1. rhombohedral BaTiO₃, -2.4% axial strain in the [11̄00] direction: PBEsol strain-induced change in total energy 5.655 meV/atom, uniaxial stress (tension positive) -6.247 GPa
2. bromellite (BeO), uniaxial ε_[0001] = -2.25%, ε⊥ = 0: r2SCAN strain-induced change in total energy 5.846 meV/atom, uniaxial stress (tension positive) -11.62 GPa
3. rhombohedral Ta-W compound Ta₄W in R3̄m, -3% axial strain in the [112̄0] direction: MACE-MPA-0 (machine-learned potential) strain-induced change in total energy 8.020 meV/atom, uniaxial stress (tension positive) -4.869 GPa
4. orthorhombic titanium selenide TiSe₂ in Pbcn, ε_biax = -0.8% in the (001) plane: PBEsol strain-induced change in total energy 1.105 meV/atom, average in-plane stress (σxx + σyy)/2 (tensile > 0) -1.072 GPa